Computed values

Ti2ReAl (Fm-3m), (221) surface
functional: PBEsol
WF: 4.1 eV

alpha-Rh2As, (331) face
functional: r2SCAN
surface energy σ: 1.7 J m-2

Mo3S4 (R-3)
functional: HSE06
calculated energy band gap: 0.0 eV
expt.: band gap 0 eV (Mo6PbS8 type, a metal, no gap)

Ca3Cd2As2Se2 (R-3m)
functional: HSE06
calculated direct gap Eg^dir: 1.96 eV